First-principles data

With PBEsol on HSE06 bands+SOC, we obtain for tetragonal AlGaP2 (I-42d) a directionally averaged electron mobility at 300 K of 342.6 cm²/Vs, a basal-plane component of the electron mobility tensor at 300 K of 356.9 cm²/Vs, an electron mobility parallel to c at 300 K of 314.0 cm²/Vs, a directionally averaged electron mobility in the plane of the applied strain at T = 300 K of 356.9 cm²/Vs, an electron mobility perpendicular to the strained plane at 300 K of 314.0 cm²/Vs and a Tr(μh)/3 at T = 300 K of 150.6 cm²/Vs.
With BLYP, we obtain for cubic BiRhZr (F-43m) a harmonic mean of the directional hole effective masses of 0.296 m_e, a GH of 44.40 GPa, an aggregate Young's modulus Y (VRH) of 117.5 GPa, a C11 of 171.1 GPa and a C12 of 79.85 GPa.
Calculations on orthorhombic CuBa2 (Amm2) with PBEsol yield a theoretical energy gap of 0.0 eV.
With PET-OMat-S (machine-learned potential), we obtain for tetragonal InZn2SrSi (I4mm) a C44 of 33.12 GPa, a Voigt-Reuss-Hill Poisson ratio ν_VRH of 0.245, a longitudinal sound velocity vl (polycrystalline) of 4.082 km/s, a polycrystalline shear wave velocity of 2.373 km/s and a Debye temperature from elastic wave velocities of 279.9 K.
Calculations on hexagonal CdMg3B8 (P6/mmm) with MACE-MPA-0 (machine-learned potential) yield a GH of 88.45 GPa, an aggregate Young's modulus Y (VRH) of 225.8 GPa, a C11 of 383.9 GPa, a C12 of 112.1 GPa, a C13 of 60.81 GPa and a C33 of 300.3 GPa.
With LDA, we obtain for tetragonal Ti2Ge (I4/mcm) a ΔHf of -0.6 eV/atom.
Calculations on TiMo5IrAg (Pmm2) with PBEsol yield a volume of 15 A^3/atom.
With PBEsol, we obtain for Pd2AlGa (P4/mmm) (remark: doubtful) a ΔH_mix relative to PdAl (Pm-3m) and PdGa (Pm-3m) of 6.109 meV per atom.
With vdW-DF3-opt1, we obtain for tetragonal VTaSi2Sb2 (P4mm) a ΔHf of -0.3 eV/atom.
With SevenNet-l3i5 (machine-learned potential), we obtain for CoAg2SnTe4 (I-42m) (remark: not the ground state) a lowest Γ-point phonon frequency excluding acoustic modes (imaginary reported as negative) of 25.27 cm⁻¹.
Calculations on tetragonal Zn2GeSiSb4 (I-4) with r2SCAN yield a volume of 28 A^3/atom.
With PBEsol, we obtain for tetragonal Al2GaAs3 (I-4m2) ((110) biaxial strain, ε = +2.4%) a volume of 23 A^3/atom.